Computed values

compound & space group & functional & result \\
\hline
Tl$_5$S$_2$I & P4/mbm & r2SCAN+rVV10, averaged at 300 K & average effective mass of holes 0.35 m0 \\
ReSeS & F$\bar{4}$3m & r2SCAN+rVV10, averaged at 300 K & average effective mass of holes 0.61 m0 \\
Ga$_3$InO$_6$ & R3 & a calculation of effective masses (r2SCAN on HSE06's structure, without spin-orbit coupling) & average effective mass of holes 2.42 m0; m*$_{DOS}$,e 0.23 m0; m*$_e$ along the lightest axis 0.24 m0; electron effective mass in the heaviest direction 0.24 m0; energy separation to the next conduction band at the CBM 3.67 eV; hole density-of-states effective mass 9.88 m0 \\
In$_2$BaBr$_4$ & Pmmn & r2SCAN+rVV10, averaged at 300 K & average effective mass of holes 0.47 m0 \\
RhPtSI$_5$ & P$\bar{1}$ & r2SCAN+rVV10, averaged at 300 K & average effective mass of holes 1.46 m0 \\
Tl$_5$Se$_2$Cl & I4/mcm & r2SCAN+rVV10, averaged at 300 K & average effective mass of holes 0.24 m0 \\
Zr$_2$N$_2$IBr & Pmm2 & r2SCAN+D4, averaged at 300 K & average effective mass of holes 0.58 m0 \\
Tl2SeO3 & C2/m & r2SCAN+rVV10, averaged at 300 K & average effective mass of holes 1.21 m0 \\
MnKSb & Cmcm & r2SCAN+rVV10, averaged at 300 K & average effective mass of holes 0.58 m0 \\
MoSeS & P$\bar{6}$m2 & a calculation of effective masses (r2SCAN on HSE06+D3's structure, without spin-orbit coupling) & average effective mass of holes 0.77 m0; m*$_{DOS}$,e 2.00 m0; m*$_e$ along the lightest axis 0.43 m0; energy separation to the next conduction band at the CBM 0.93 eV; hole density-of-states effective mass 0.77 m0; hole effective mass in the lightest direction 0.69 m0 \\
In$_2$MgSe$_4$ & R$\bar{3}$m & r2SCAN, averaged at 300 K & average effective mass of holes 2.53 m0 \\
MnCs$_2$Te$_2$ & Ibam & r2SCAN+rVV10, averaged at 300 K & average effective mass of holes 4.40 m0 \\
ThGeTe$_4$ & Cmc2$_1$ & r2SCAN+D4, averaged at 300 K & average effective mass of holes 1.19 m0 \\
KLiAl2Sb2 & P3m1 & r2SCAN, averaged at 300 K & average effective mass of holes 0.38 m0 \\
Tl4OBr2 & P21/m & r2SCAN, averaged at 300 K & average effective mass of holes 0.62 m0 \\
TlK$_3$F$_4$ & Pm$\bar{3}$m & r2SCAN, averaged at 300 K & average effective mass of holes 0.61 m0 \\